Simulation summary

Task: estimate the BEEF-vdW result for iron trialuminide (P42/mnm, no. 136) (remark: doubtful: the gap is so narrow that the bands may be crossed or inverted).
Answer: calculated VBM–CBM gap 0.13 eV

Q: What does HSE06 hybrid DFT give for GaAl2As3 (I-4m2) (+2.4% biaxial strain in the (110) plane, other dimensions held)?
A: The calculated VBM–CBM gap is 1.82 eV.

Q: What does HSE12s give for ScMnRh2 (P4/mmm)?
A: The calculated VBM–CBM gap is 0.00 eV.

Q: What does HSE06 hybrid DFT give for Mo5Ru (P4/mmm) (on the lattice of Ta5Ru)?
A: The calculated VBM–CBM gap is 0.00 eV.